Task: estimate the DFT-HSE06 result for NaAg$_{3}$TiS$_{4}$ (space group #215).
Answer: calculated VBM–CBM gap 2.48 eV

Task: estimate the DD-RSH-CAM result for SrBaO4 (space group C2/m).
Answer: calculated VBM–CBM gap 6.11 eV